Simulation summary

According to LAK on r2SCAN geometries, a Ga atom (bonded to 4 O; 2.86 Å from the defect) at interstitial H (charge -1; as a hydroxyl; nearest metals Ga at 2.5 Å, Zn at 2.5 Å, Ga at 2.9 Å, Zn at 2.9 Å and Zn at 3.2 Å) in low-density amorphous InGaZnO4 (4.75 g/cm³) (remark: such values missed their lab check; a learned potential made the glass; metals trap two of the electrons, and in HSE06 such forms are almost never as stable as charge +1; includes a lasting rearrangement of the glass) has a quadrupole coupling C_Q of ⁷¹Ga of 17.6 MHz.